NiGaSn intermetallic (F-43m, cubic), (111) surface plane, no spin by DFT (r2SCAN) -> surface energy 0.99 J/m2